| Compound | Space group | Functional | Remark | Formation energy per atom [eV per atom] |
|---|---|---|---|---|
| Rh$_2$YZn$_3$ | P6/mmm, No. 191 | OFR2 | doubtful: it includes the strain energy of another functional's geometry | -0.54 |